## SnGeO4, slab cut parallel to the (001) plane, ~8 Å slab cut parallel to {101} of the tetragonal parent structure, with Se occupying the outermost O sites
DFT-PBEsol results
E_vac − E_VBM: 5.32 eV

## Sn2Pb3S4Se(11-20) [R3m, rhombohedral], 8.5 Å thick
DFT-PBE results
E_vac − E_VBM: 4.47 eV

## monoclinic NaOH [P21/m], (010) surface, 8.4 Å film
DFT-r2SCAN results
E_vac − E_VBM: 4.47 eV

## AlScN2(11-20) [P3m1, trigonal], 5.0 Å thick
DFT-PBEsol results
E_vac − E_VBM: 4.34 eV

## SnPbSTe(11-20) [R3m, rhombohedral], 8.6 Å thick
DFT-HSE06 results
E_vac − E_VBM: 4.75 eV

## SnMgO2(010) [P21/m, monoclinic], 5.3 Å thick
DFT (LDA) results
E_vac − E_VBM: 4.76 eV

## B3 MgTe(110), 4.6 Å thick
HSE06@PBE results
E_vac − E_VBM: 6.46 eV

## MoWTe4 [Pmma, orthorhombic], isolated sheet, 2L
DFT-PBE results
E_vac − E_VBM: 4.73 eV

## GeSi3 [Pmma], (110) surface, 4.1 Å film, hydrogen-capped
DFT-r2SCAN results
E_vac − E_VBM: 5.91 eV

## GaInSe2, isolated sheet
revTPSS results
remark: doubtful
E_vac − E_VBM: 5.97 eV

## Pt4SeS7 [P3m1, trigonal], isolated sheet, 2L
DFT (LDA) results
remark: doubtful
E_vac − E_VBM: 5.78 eV

## Rb2O(10-11) [R-3m, rhombohedral], 7.3 Å thick
HSE06@PBE results
E_vac − E_VBM: 2.99 eV